Computed values

[PBEsol] WSe₂ (tungsten diselenide), 2D sheet, biaxial in-plane strain ε = +2%: CBM depth below vacuum = 3.8 eV